{"formula": "rhombohedral radium lanthanum protactinium oxide Ra2LaPaO6", "sg": "R-3, rhombohedral", "xc": "DFT-r2SCAN", "density [g/cm³]": 8.23, "energy above competing phases [meV/atom]": -79, "cohesive energy [eV/atom]": 6.54}